formula; symmetry; case; theory; remark; result
Sr5Ge2P6; Pbam; (010) surface plane, Sr-terminated, with P beneath, from the bulk band edges; r²SCAN+rVV10; -; electron affinity 1.81 eV
Ba3V2O7; I4/mmm; Ba migration by the interstitial mechanism, charge: 2, path: the easiest; r²SCAN+U on a learned potential's paths; -; migration barrier 1.36 eV
BaAgSeF; P4/nmm; Se-on-F antisite defect (SeF); r²SCAN with HSE06 band edges; further charges may be stable; "unpaired electrons (charge 0) 1; unpaired electrons (charge -1) 0.00"
TiSbSe4; C2/m; -; r²SCAN+rVV10; -; states at Fermi level with spin-orbit coupling 0.37 per eV per atom
PrHo3S6; P21/m; Mn-for-Ho substitution (MnHo), site 2e at 0.16 0.25 0.59; r²SCAN with HSE06 band edges; -; "unpaired electrons outside 4f shells (charge +1) 3; unpaired electrons outside 4f shells (charge 0) 4; unpaired electrons outside 4f shells (charge -1) 5"
Ba2NdSbO6; R-3; F on O's site; r²SCAN with HSE06 band edges; -; emission width at 300 K (hole capture at charge -1) 0.75 eV
monoclinic HfO2; P21/c; N on O's site next to Ta on Hf's site; r²SCAN; the host may rearrange around N_O–Ta_Hf(+5); binding energy (positive if they attract) (N_O(+4) + Ta_Hf(+1) → N_O–Ta_Hf(+5)) -0.94 eV
Li2(OH)I; Pnma; I self-interstitial (I_{i}); HSE; -; "transition level above valence band (+1/0) 1.73 eV; transition level below conduction band (+1/0) 3.72 eV; transition level above valence band (0/-1) 1.96 eV; transition level below conduction band (0/-1) 3.49 eV"
V10Si6C; P-31m; (10-11) surface, ending in V over VSi; r²SCAN; -; tensile surface stress averaged over directions 0.4 N/m
PdPtS4; C2/m; -; r²SCAN+rVV10; -; "calculated least direct gap 0.95 eV; calculated band gap with spin-orbit coupling 0.68 eV"
BaAg2SnSeS3; P1; N-for-S substitution (NS), site 1a at 0.17 0.06 0.51, in the growth that favours it most; r²SCAN+rVV10 with HSE06 band edges; -; formation energy with Fermi level in mid gap 3.03 eV
V6GeSb; Pm-3; (100) surface, ending in V2Sb over V; r²SCAN; -; work function 4.11 eV